First-principles data

Formula; Space group; System; experiment; Method; Remark; Calculated E_gap [eV]
C40 tantalum disilicide; -; -; band gap = 0 eV (a metal, no gap); DFT-HSE06; -; 0.0
lead tin sulfide PbSnS2; #38; +2% biaxial strain parallel to (001), zero out-of-plane strain; unstrained PbSnS2 (Pnma): optical gap = 1.05 eV; evGW@r2SCAN; doubtful: the k-points may have missed a band edge, or a crossing of bands; 1.2
C8H10P2; #14; pressurized to 4 GPa; -; r2SCAN+D3(BJ)-ATM; -; 3.2
MgC2; P42/mnm; -0.75% biaxial strain in the (110) plane; -; mTASK; -; 3.6
Sb2Se2Te; R-3m; +1% uniaxial strain along [0001]; -; B3LYP+SOC; -; 1.0
zirconium cobalt nitride Zr8Co2N; #12; uniaxial strain ∥ [010]: -2.4%; -; DFT-PBEsol; -; 0.0
SrCaCu4O4; I-4m2; +4.5% shear strain between [100] and [001]; -; DFT-HSE06; doubtful: the cells may differ in a second way, such as a distortion that only some of them made, so their differences needn't come from the stated change; 2.9
Pd4CoCu3O8; R-3m; -; -; DFT-HSE06; -; 0.0
C5H5Br5; #14; pressurized to 2 GPa; -; SCAN; -; 3.9
scheelite strontium tungsten oxide; -; uniaxial strain ∥ [110]: -1.5%; -; DFT-HSE06; -; 6.1
thallium chromium fluoride TlCrF6; #148; +1.5% biaxial strain parallel to (0001), zero out-of-plane strain; -; DFT-HSE06; -; 3.3
YGeNO2; #74; -; -; DFT (LDA); -; 1.5